First-principles data

Calculations on the second transition state in the aqueous oxidation of the Si-H bond of Si(SiH3)(OH)2-H (a cluster model of silicon) by peracetic acid with HF (3 further explicit waters, etchant at 1 mol/L, its parts already together, multistep oxidation; at this point: H-O forms, Si-H breaks, O-O breaks and 4 H transfers) with B3LYP-D4/C-PCM yield a Si-H distance (bond to the leaving group) of 1.583 Å and a magnitude of the imaginary frequency of 583 cm-1.
Calculations on a parallel bilayer of GaSe in AbbA BccB stacking (under a vertical pressure of 2 GPa, sites lettered from the bottom, anions in capitals) with optB86b-vdW (remark: not checked against measurements) yield a valence band maximum relative to the vacuum above of -5.514 eV and a conduction band minimum relative to the vacuum above of -4.202 eV.